Relaxed structures from a DFT study of one Zr atom on free-standing monolayer 1H-MoTe2 with two Te vacancies, one in each face and as close as they can be

They can include metastable forms and reference structures, such as a clean host or a free molecule. Learned potentials proposed many of the starting structures, and made any amorphous part.

A slab (Mo21Te40Zr), relaxed in r2SCAN+rVV10:
62
Lattice="15.928 3.0653 0 -10.6187 12.2614 0 0 0 18" pbc="T T F"
Te -1.68 2.972 7.117
Te 1.742 2.96 7.121
Te 12.521 3.046 7.121
Te -7.15 12.229 7.117
Te 3.603 12.338 7.117
Te 7.056 12.338 7.121
Te 5.328 3.037 7.159
Te 8.913 3.058 7.161
Te -3.503 6.084 7.158
Te 0.035 6.099 7.158
Te 3.556 6.078 7.161
Te 7.106 6.114 7.156
Te 10.661 6.113 7.159
Te -5.299 9.181 7.158
Te -1.742 9.18 7.151
Te 1.819 9.203 7.158
Te 5.33 9.193 7.159
Te 8.85 9.207 7.161
Te -3.543 12.253 7.159
Te 0.037 12.26 7.158
Mo 1.554 0.856 8.907
Mo 14.437 3.935 8.908
Mo -3.477 4.019 8.943
Mo 0.032 4.021 8.929
Mo 3.536 4.011 8.944
Mo 10.713 4.074 8.944
Mo -5.284 7.126 8.946
Mo -1.742 7.129 8.944
Mo 1.806 7.14 8.946
Mo -7.097 10.223 8.929
Mo -3.519 10.205 8.944
Mo 0.034 10.206 8.944
Mo 3.594 10.258 8.943
Mo 7.07 10.258 8.944
Mo -5.345 13.262 8.943
Mo -1.75 13.273 8.946
Mo 1.838 13.296 8.929
Mo 5.329 13.552 8.908
Mo 7.118 4.069 8.952
Mo 5.329 7.127 8.952
Mo 8.872 7.147 8.952
Te -1.668 2.916 10.723
Te 1.727 2.904 10.721
Te 5.329 3.036 10.734
Te 8.918 3.057 10.735
Te 12.577 3.061 10.721
Te -3.501 6.081 10.733
Te 0.033 6.09 10.72
Te 3.552 6.074 10.735
Te 7.106 6.114 10.746
Te 10.66 6.114 10.733
Te -5.306 9.187 10.72
Te -1.742 9.18 10.739
Te 1.82 9.206 10.733
Te 5.329 9.192 10.733
Te 8.849 9.212 10.735
Te -7.205 12.248 10.724
Te -3.547 12.252 10.734
Te 0.046 12.262 10.72
Te 3.646 12.377 10.723
Te 7.016 12.378 10.721
Zr -10.59 12.246 10.883

A slab (Mo21Te40Zr, net moment 2 μB), relaxed in r2SCAN+rVV10:
62
Lattice="15.928 3.0653 0 -10.6187 12.2614 0 0 0 18" pbc="T T F"
Te -1.71 2.988 7.116
Te 1.713 2.975 7.119
Te 12.492 3.062 7.121
Te -7.179 12.245 7.117
Te 3.575 12.355 7.119
Te 7.027 12.354 7.124
Te 5.3 3.054 7.159
Te 8.884 3.075 7.161
Te -3.534 6.101 7.159
Te 0.006 6.116 7.158
Te 3.528 6.096 7.16
Te 7.078 6.132 7.157
Te 10.631 6.131 7.161
Te -5.329 9.197 7.161
Te -1.771 9.197 7.151
Te 1.791 9.22 7.158
Te 5.302 9.211 7.163
Te 8.821 9.225 7.164
Te -3.572 12.269 7.158
Te 0.008 12.276 7.159
Mo 1.526 0.873 8.907
Mo 5.246 1.017 8.943
Mo 0.003 4.036 8.927
Mo 3.506 4.028 8.942
Mo 14.407 3.951 8.908
Mo 10.684 4.09 8.944
Mo -5.312 7.142 8.949
Mo -1.772 7.145 8.944
Mo 12.422 7.102 8.944
Mo 1.778 7.157 8.945
Mo -7.127 10.24 8.931
Mo -3.547 10.222 8.945
Mo 0.005 10.221 8.945
Mo 3.564 10.274 8.945
Mo 7.042 10.276 8.948
Mo -1.78 13.29 8.946
Mo 1.81 13.313 8.93
Mo 5.3 13.569 8.911
Mo 7.09 4.087 8.952
Mo 5.3 7.142 8.953
Mo 8.842 7.165 8.954
Te -1.697 2.932 10.723
Te 1.698 2.921 10.72
Te 5.3 3.053 10.731
Te 8.889 3.073 10.735
Te 12.548 3.078 10.721
Te -3.529 6.097 10.735
Te 0.004 6.106 10.718
Te 3.523 6.09 10.735
Te 7.077 6.13 10.748
Te 10.632 6.131 10.734
Te -5.334 9.205 10.722
Te -1.771 9.196 10.739
Te 1.79 9.221 10.735
Te 5.3 9.208 10.735
Te 8.82 9.229 10.739
Te -7.233 12.266 10.724
Te -3.576 12.269 10.734
Te 0.016 12.279 10.72
Te 3.616 12.393 10.726
Te 6.987 12.396 10.725
Zr -0.001 0.003 10.884

A slab (Mo21Te40Zr, net moment 2 μB), relaxed in r2SCAN+rVV10:
62
Lattice="15.928 3.0653 0 -10.6187 12.2614 0 0 0 18" pbc="T T F"
Te 12.27 2.915 7.094
Te 1.793 3.271 7.135
Te 3.571 6.355 7.094
Te -3.486 12.143 7.09
Te 3.418 12.311 7.134
Te 8.794 3.031 7.205
Te -3.503 5.965 7.229
Te 10.657 6.072 7.23
Te 0 6.166 7.16
Te 7.083 6.161 7.216
Te -5.299 9.103 7.173
Te -1.816 9.114 7.205
Te 1.736 9.233 7.207
Te 8.814 9.241 7.23
Te 5.314 9.313 7.206
Te -7.12 12.192 7.218
Te -0.099 12.191 7.193
Te -1.578 2.659 7.285
Te 5.248 3.035 7.287
Te 6.836 12.54 7.308
Zr 0.602 1.242 9
Mo 3.272 1.953 9
Mo 13.996 3.502 9
Mo 10.585 4 9
Mo 7.074 4.102 9
Mo 0.027 4.212 9
Mo 3.505 4.525 9
Mo 12.499 6.955 9
Mo -5.27 7.093 9
Mo -1.763 7.08 9
Mo 1.776 7.184 9
Mo 5.31 7.242 9
Mo 8.861 7.158 9
Mo -7.001 10.123 9
Mo -3.565 10.178 9
Mo -0.074 10.176 9
Mo 3.503 10.271 9
Mo 7.021 10.344 9
Mo -5.091 13.001 9
Mo -1.856 13.223 9
Mo 1.636 13.208 9
Mo 4.771 13.602 9
Te -1.578 2.659 10.715
Te 5.248 3.035 10.713
Te 6.836 12.54 10.692
Te 8.794 3.031 10.795
Te -3.503 5.965 10.771
Te 10.657 6.072 10.77
Te 0 6.166 10.84
Te 7.083 6.161 10.784
Te -5.299 9.103 10.827
Te -1.816 9.114 10.795
Te 1.736 9.233 10.793
Te 8.814 9.241 10.77
Te 5.314 9.313 10.794
Te -7.12 12.192 10.782
Te -0.099 12.191 10.807
Te 12.27 2.915 10.906
Te 1.793 3.271 10.865
Te 3.571 6.355 10.906
Te -3.486 12.143 10.91
Te 3.418 12.311 10.866

A slab (Mo21Te40Zr), relaxed in r2SCAN+rVV10:
62
Lattice="15.928 3.0653 0 -10.6187 12.2614 0 0 0 18" pbc="T T F"
Te -1.849 3.315 6.763
Te 1.589 2.8 6.948
Te 0.024 6.293 6.894
Te -7.033 12.106 6.864
Te 5.232 3.009 6.972
Te 3.477 6.098 7.019
Te 7.009 6.119 7.028
Te -3.558 6.181 6.963
Te -5.235 9.147 6.992
Te 7.138 12.262 6.973
Te 8.861 3.054 7.139
Te 10.558 6.045 7.054
Te 8.824 9.167 7.056
Te -1.713 9.266 7.051
Te 1.826 9.337 7.094
Te 5.257 9.259 7.067
Te -3.504 12.267 7.058
Te 0.101 12.392 7.177
Te 3.659 12.571 7.35
Te 12.807 3.264 7.743
Mo -0.554 1.531 8.352
Mo -0.09 4.266 8.645
Mo 1.774 0.418 8.697
Mo 3.413 3.95 8.727
Mo 6.947 4.067 8.819
Mo -5.278 7.137 8.812
Mo -1.753 7.146 8.777
Mo 8.806 7.104 8.84
Mo 1.727 7.192 8.803
Mo 5.254 7.154 8.818
Mo 12.279 7.202 8.75
Mo -6.984 10.129 8.799
Mo -3.54 10.202 8.829
Mo 7.065 10.235 8.837
Mo -5.382 13.238 8.779
Mo 0.019 10.276 8.897
Mo 3.592 10.307 8.922
Mo -1.79 13.269 8.928
Mo 5.801 13.552 8.863
Mo 10.519 4.122 9.025
Mo 1.654 13.307 9.198
Zr 14.449 2.956 10.186
Te 1.488 2.699 10.298
Te -1.804 2.938 10.355
Te 3.449 6.017 10.539
Te 5.13 3.004 10.572
Te -3.508 6.117 10.598
Te -0.008 6.123 10.594
Te 6.989 6.11 10.617
Te -5.256 9.14 10.637
Te -1.772 9.162 10.615
Te 5.318 9.178 10.649
Te 8.84 9.186 10.6
Te -7.115 12.143 10.638
Te -3.635 12.239 10.632
Te 8.628 3.07 10.694
Te 10.582 6.212 10.687
Te 1.797 9.212 10.655
Te 7.199 12.257 10.696
Te -0.136 12.177 10.839
Te 3.742 12.398 10.765
Te 11.871 2.978 11.237

A slab (Mo21Te40Zr, net moment 2 μB), relaxed in r2SCAN+rVV10:
62
Lattice="15.928 3.0653 0 -10.6187 12.2614 0 0 0 18" pbc="T T F"
Te 11.937 2.998 6.961
Te -6.917 12.108 7.041
Te 0.002 6.128 7.119
Te -0.134 12.167 7.144
Te -1.763 2.745 7.218
Te 5.218 3.025 7.186
Te 8.657 3.035 7.232
Te -3.518 5.975 7.23
Te 3.487 6.135 7.226
Te 10.517 6.111 7.2
Te 6.968 6.186 7.22
Te -5.253 9.08 7.183
Te -1.779 9.107 7.215
Te 8.785 9.236 7.227
Te 1.811 9.284 7.246
Te 5.252 9.37 7.213
Te -3.562 12.185 7.184
Te 7.108 12.429 7.154
Te 1.719 2.862 7.276
Te 3.675 12.767 7.362
Mo 2.181 0.636 9
Mo -0.052 1.596 9
Zr 13.791 3.098 9
Mo 3.514 4.05 9
Mo 6.903 4.103 9
Mo 10.418 4.092 9
Mo -0.091 4.235 9
Mo -1.742 7.043 9
Mo 12.347 6.966 9
Mo -5.283 7.079 9
Mo 1.707 7.15 9
Mo 8.772 7.168 9
Mo 5.224 7.276 9
Mo -3.554 10.15 9
Mo -6.961 10.169 9
Mo -0.044 10.195 9
Mo 7.033 10.365 9
Mo 3.558 10.47 9
Mo -5.291 13.244 9
Mo -1.852 13.189 9
Mo 1.417 13.31 9
Mo 5.842 13.866 9
Te 3.675 12.767 10.638
Te 1.719 2.862 10.725
Te -1.763 2.745 10.783
Te 5.218 3.025 10.814
Te 8.657 3.035 10.768
Te -3.518 5.975 10.769
Te 3.488 6.135 10.774
Te 10.517 6.111 10.8
Te 6.968 6.186 10.78
Te -5.253 9.08 10.817
Te -1.779 9.107 10.785
Te 8.785 9.236 10.773
Te 1.811 9.284 10.754
Te 5.252 9.37 10.786
Te -3.562 12.185 10.816
Te 7.109 12.429 10.846
Te 0.002 6.128 10.881
Te -0.134 12.167 10.856
Te 11.937 2.998 11.039
Te -6.917 12.108 10.96

A slab (Mo21Te40Zr, net moment 2 μB), relaxed in r2SCAN+rVV10:
62
Lattice="15.928 3.0653 0 -10.6187 12.2614 0 0 0 18" pbc="T T F"
Te 1.792 3.374 6.84
Te 12.123 2.99 6.978
Te -0.03 6.346 7.038
Te -1.625 2.834 7.117
Te 10.607 6.098 7.126
Te 1.761 9.361 7.146
Te -0.179 12.23 7.088
Te 7.195 12.269 7.118
Te 5.229 3.011 7.166
Te 8.716 3.038 7.219
Te -3.532 6.057 7.159
Te 3.533 6.246 7.187
Te 7.035 6.15 7.167
Te -1.868 9.236 7.233
Te 8.838 9.181 7.247
Te 5.295 9.34 7.244
Te -3.75 12.25 7.244
Te -5.392 9.19 7.297
Te 3.593 12.632 7.293
Te -7.601 12.381 7.771
Mo 0.564 1.673 8.503
Mo 0.101 4.34 8.805
Zr 14.14 3.121 8.906
Mo 3.521 4.106 8.915
Mo 10.553 4.094 8.933
Mo 12.43 7.022 8.892
Mo -1.78 7.123 8.949
Mo 1.693 7.293 8.925
Mo 6.935 4.116 8.976
Mo -5.265 7.075 9.014
Mo 8.845 7.083 8.971
Mo 5.316 7.232 8.976
Mo -0.034 10.283 8.971
Mo 7.106 10.307 9.048
Mo 3.477 10.38 8.978
Mo -1.872 13.196 8.98
Mo 1.426 13.274 8.957
Mo 5.237 1.098 9.12
Mo -3.645 10.224 9.054
Mo 5.687 13.113 9.101
Mo -7.152 10.081 9.216
Mo -9.277 12.035 9.934
Te -1.512 2.717 10.418
Te 1.711 2.958 10.57
Te 8.756 3.062 10.706
Te -3.459 5.961 10.743
Te 10.678 6.086 10.739
Te 3.475 6.187 10.69
Te 3.507 12.552 10.709
Te 5.205 3.147 10.835
Te 0.009 6.18 10.757
Te 7.045 6.15 10.78
Te 8.868 9.118 10.781
Te -1.79 9.171 10.751
Te 1.752 9.304 10.769
Te 5.236 9.288 10.757
Te -0.141 12.231 10.85
Te 12.173 3.015 10.884
Te -5.266 9.049 10.889
Te -3.583 12.266 10.853
Te 7.111 12.166 11.122
Te -6.873 12.106 11.16

A slab (Mo21Te40Zr, net moment 2 μB), relaxed in r2SCAN+rVV10:
62
Lattice="15.928 3.0653 0 -10.6187 12.2614 0 0 0 18" pbc="T T F"
Te 1.754 3.357 6.983
Te 12.241 2.969 7.103
Te -0.038 6.38 7.099
Te -7.292 12.116 7.123
Te 7.148 12.113 7.081
Te -0.175 12.243 7.134
Te 5.154 3.015 7.212
Te 8.732 3.045 7.24
Te -3.497 6.013 7.211
Te 7.039 6.108 7.207
Te 10.678 6.058 7.199
Te -5.324 9.076 7.183
Te 8.874 9.089 7.214
Te -1.852 9.231 7.222
Te 5.28 9.247 7.204
Te 1.765 9.368 7.202
Te -3.725 12.244 7.219
Te -1.529 2.86 7.315
Te 3.483 6.231 7.263
Te 3.579 12.516 7.266
Mo 5.086 0.987 9
Mo 0.713 2.045 9
Zr 14.303 3.342 9
Mo 3.398 4.099 9
Mo 6.924 4.066 9
Mo 10.572 4.058 9
Mo 0.086 4.528 9
Mo -5.273 7.049 9
Mo 8.878 7.045 9
Mo 12.468 7.028 9
Mo -1.793 7.168 9
Mo 5.311 7.213 9
Mo 1.664 7.327 9
Mo -7.098 10.026 9
Mo 7.104 10.145 9
Mo -3.663 10.192 9
Mo -0.068 10.292 9
Mo 3.549 10.351 9
Mo -9.173 12.203 9
Mo 5.644 13.137 9
Mo -1.902 13.225 9
Mo 1.497 13.213 9
Te -1.529 2.86 10.685
Te 3.483 6.231 10.737
Te 3.579 12.516 10.733
Te 5.154 3.015 10.788
Te 8.732 3.045 10.759
Te -3.497 6.013 10.789
Te 7.04 6.108 10.793
Te 10.678 6.058 10.801
Te -5.325 9.076 10.817
Te 8.874 9.089 10.786
Te -1.852 9.231 10.778
Te 5.28 9.247 10.796
Te 1.765 9.368 10.797
Te -3.725 12.244 10.781
Te 12.242 2.969 10.896
Te -0.038 6.38 10.901
Te -7.291 12.116 10.877
Te 7.148 12.113 10.919
Te -0.175 12.243 10.865
Te 1.754 3.357 11.016

A slab (Mo21Te40Zr, net moment 2 μB), relaxed in r2SCAN+rVV10:
62
Lattice="15.928 3.0653 0 -10.6187 12.2614 0 0 0 18" pbc="T T F"
Te 12.331 2.981 7.149
Te 3.521 6.318 7.1
Te -6.952 12.189 7.138
Te -3.436 12.171 7.083
Te 3.349 12.28 7.095
Te 1.704 3.123 7.201
Te 8.803 3.065 7.204
Te -3.543 6.013 7.224
Te 10.596 6.118 7.219
Te -0.029 6.152 7.161
Te 7.044 6.179 7.213
Te -5.3 9.132 7.166
Te -1.821 9.135 7.206
Te 1.699 9.221 7.206
Te 5.283 9.327 7.232
Te 8.769 9.29 7.23
Te -0.089 12.227 7.183
Te -1.678 2.73 7.304
Te 5.231 3.06 7.291
Te 6.819 12.63 7.288
Mo 3.294 1.897 9
Mo 14.15 3.502 9
Mo 7.07 4.121 9
Mo 10.578 4.053 9
Mo -0.043 4.193 9
Mo 3.422 4.473 9
Mo 12.409 7.013 9
Mo -5.308 7.137 9
Mo -1.784 7.101 9
Mo 1.741 7.176 9
Mo 5.261 7.226 9
Mo 8.806 7.2 9
Mo -6.97 10.172 9
Mo -3.569 10.205 9
Mo -0.084 10.208 9
Mo 3.447 10.277 9
Mo 7.004 10.424 9
Zr -9.277 12.201 9
Mo -5.016 13.039 9
Mo 1.631 13.233 9
Mo -1.827 13.255 9
Mo 4.736 13.462 9
Te -1.678 2.73 10.696
Te 5.232 3.06 10.709
Te 6.819 12.63 10.712
Te 1.704 3.124 10.799
Te 8.803 3.065 10.796
Te -3.543 6.013 10.776
Te 10.596 6.117 10.781
Te -0.029 6.152 10.839
Te 7.044 6.179 10.787
Te -5.3 9.132 10.834
Te -1.821 9.135 10.793
Te 1.699 9.221 10.794
Te 5.283 9.327 10.768
Te 8.769 9.29 10.77
Te -0.089 12.227 10.816
Te 12.331 2.981 10.851
Te 3.521 6.318 10.9
Te -6.952 12.189 10.863
Te -3.436 12.171 10.917
Te 3.348 12.28 10.905

A slab (Mo21Te40Zr, net moment 2 μB), relaxed in r2SCAN+rVV10:
62
Lattice="15.928 3.0653 0 -10.6187 12.2614 0 0 0 18" pbc="T T F"
Te -1.918 3.342 6.967
Te 0 6.216 7.113
Te 1.474 2.634 7.223
Te 5.193 2.987 7.22
Te 6.977 6.105 7.223
Te 10.49 6.113 7.153
Te -3.595 6.213 7.152
Te -5.277 9.198 7.216
Te -1.733 9.247 7.238
Te 5.263 9.209 7.247
Te 8.804 9.206 7.246
Te -7.082 12.139 7.182
Te 7.11 12.292 7.181
Te 8.848 3.091 7.268
Te 3.442 6.005 7.265
Te 1.833 9.266 7.265
Te -3.521 12.282 7.253
Te 0.115 12.367 7.282
Te 3.7 12.476 7.34
Te 12.681 3.263 7.429
Mo -0.773 1.218 8.289
Mo -0.072 4.167 8.856
Mo 12.174 7.225 8.911
Mo 1.714 0.421 9.039
Mo 3.365 3.868 9.004
Mo 6.961 4.055 9.013
Mo -1.766 7.132 8.974
Mo 1.704 7.146 9.011
Mo 5.229 7.129 9.024
Mo 8.774 7.122 9.01
Mo -5.301 7.181 9.012
Mo -7.047 10.159 9.046
Mo -3.536 10.223 9.03
Mo 7.028 10.241 9.029
Mo 0.045 10.275 9.032
Mo -5.368 13.234 9.032
Mo -1.736 13.305 9.046
Mo 10.601 4.196 9.055
Mo 3.609 10.313 9.066
Mo 1.856 13.378 9.129
Mo 5.664 13.537 9.056
Te -1.873 2.821 10.294
Te 1.499 2.733 10.727
Zr 15.217 3.31 10.681
Te 5.184 3.011 10.809
Te 8.791 3.107 10.808
Te 3.43 5.988 10.755
Te -3.543 6.114 10.78
Te -0.044 6.062 10.788
Te 6.988 6.101 10.805
Te 10.545 6.186 10.834
Te -5.262 9.168 10.846
Te -1.735 9.183 10.785
Te 1.803 9.218 10.811
Te 5.29 9.177 10.838
Te 8.822 9.196 10.784
Te -3.532 12.268 10.819
Te -7.08 12.146 10.923
Te 0.036 12.293 10.856
Te 7.127 12.27 10.885
Te 3.727 12.487 10.872
Te 12.277 3.078 11.033

A slab (Mo21Te40Zr), relaxed in r2SCAN+rVV10:
62
Lattice="15.928 3.0653 0 -10.6187 12.2614 0 0 0 18" pbc="T T F"
Te 11.949 2.993 6.96
Te -6.907 12.105 7.038
Te 0.011 6.127 7.115
Te -0.123 12.164 7.144
Te -1.753 2.743 7.212
Te 5.229 3.022 7.182
Te 8.669 3.032 7.231
Te -3.509 5.972 7.228
Te 3.497 6.133 7.222
Te 10.528 6.107 7.198
Te 6.978 6.182 7.218
Te -5.243 9.077 7.18
Te -1.769 9.104 7.213
Te 8.794 9.232 7.225
Te 1.82 9.281 7.245
Te 5.261 9.366 7.212
Te -3.551 12.182 7.182
Te 7.118 12.425 7.152
Te 1.729 2.86 7.273
Te 3.685 12.763 7.362
Mo 2.188 0.632 8.996
Mo -0.045 1.595 8.995
Zr 13.802 3.093 9
Mo 3.524 4.048 8.996
Mo 6.913 4.099 8.998
Mo 10.431 4.088 8.999
Mo -0.082 4.234 8.996
Mo -1.732 7.041 8.997
Mo 12.358 6.962 8.997
Mo -5.274 7.077 8.997
Mo 1.716 7.147 8.998
Mo 8.783 7.164 8.998
Mo 5.233 7.272 8.998
Mo -3.544 10.147 8.998
Mo -6.95 10.165 8.997
Mo -0.034 10.192 8.999
Mo 7.043 10.362 8.998
Mo 3.567 10.467 9
Mo -5.281 13.241 8.997
Mo -1.841 13.186 8.999
Mo 1.429 13.306 9
Mo 5.853 13.863 8.998
Te 3.686 12.762 10.638
Te 1.729 2.859 10.719
Te -1.752 2.744 10.781
Te 5.228 3.021 10.811
Te 8.668 3.033 10.767
Te -3.509 5.972 10.766
Te 3.497 6.132 10.772
Te 10.528 6.108 10.798
Te 6.978 6.182 10.778
Te -5.244 9.077 10.815
Te -1.77 9.103 10.783
Te 8.795 9.232 10.77
Te 1.82 9.279 10.753
Te 5.262 9.365 10.785
Te -3.553 12.182 10.814
Te 7.119 12.425 10.844
Te 0.011 6.125 10.879
Te -0.124 12.163 10.855
Te 11.949 2.994 11.04
Te -6.909 12.106 10.955
